## Mo13O33 (space group P1, No. 1)
r²SCAN+U results
formation energy: -1.92 eV per atom

## beta-Zn3(PO4)2 (space group P21/c)
r2SCAN results
formation energy: -2.12 eV per atom
observed: Zn3(PO4)2 (phase not stated): formation enthalpy -2892 kJ/mol (298 K)

## Tb3NS3 (space group Pnma, No. 62)
r²SCAN+rVV10 results
formation energy: -2.34 eV per atom

## Ca3LaIr (space group C2/m, No. 12)
r2SCAN results
formation energy: -0.34 eV per atom

## Sc4Ni3Ru (space group Im-3m, No. 229)
r2SCAN results
formation energy: -0.52 eV per atom

## CrAu3 (space group Pm-3m, No. 221)
r2SCAN results
formation energy: -0.06 eV per atom

## NiAsS3 (space group C2/m, No. 12)
r²SCAN+rVV10 results
formation energy: -0.21 eV per atom

## CuGaOS (space group P4/nmm)
r2SCAN results
formation energy: -1.03 eV per atom

## Ag16Be7MnGe8S32 (space group I-4, No. 82)
r²SCANh results
formation energy: -0.56 eV per atom

## MgZr3N (space group Cmcm, No. 63)
r2SCAN results
formation energy: -0.80 eV per atom

## zinc blende GaP (space group F-43m, No. 216)
HSE06+D3 results
formation energy: -0.51 eV per atom
observed: formation enthalpy -24.8 kcal/mol, or -0.538 eV/atom (sphalerite, 298 K, from cell with red phosphorus, emf)

## BaMg2Si2O7 (space group C2/c, No. 15)
r2SCAN results
formation energy: -3.15 eV per atom

## Cu2CdGeTe3Se (space group Cm, No. 8)
HSE06 results
formation energy: -0.33 eV per atom

## KPd2Sb (space group Pnma, No. 62)
r2SCAN results
formation energy: -0.42 eV per atom

## Tb2FeSi2 (space group C2/m)
r²SCAN+rVV10 results
formation energy: -0.72 eV per atom

## Cs8NiAu8I15Br8 (space group P1, No. 1)
r²SCAN+rVV10 results
formation energy: -0.86 eV per atom